Calculated properties

[DFT-r2SCAN] Mo solute at the hcp Ru Σ7 (0001) twist grain boundary, most open Ru substitutional site, solute coverage 1/1.33 nm⁻² (remark: this method missed its lab check): segregation energy from a substitutional site in bulk Ru (negative if bound) = -0.12 eV